Simulation summary

crystal; symmetry; case; method; remark; result
MoPt₅Cu₄ intermetallic; P4/mmm, tetragonal; (101) facet, d_slab = 5.4 Å; DFT (r2SCAN); -; calculated VBM–CBM gap 0.00 eV
hexagonal titanium diboride; -; -; OFR2; -; DOS within ~0.4 eV of EF 0.142 states/eV per atom
TiTa₂Ru₄Al intermetallic; R3̄m, rhombohedral; (112̄0) facet, d_slab = 8.7 Å; WC; doubtful: it includes the strain energy of another functional's geometry; γ_surf 2.80 J m⁻²
Y₄InSe₃ (yttrium indium selenide); I4/mmm, tetragonal; (100) facet, d_slab = 14.5 Å; DFT-PBEsol; -; γ_surf 0.67 J m⁻²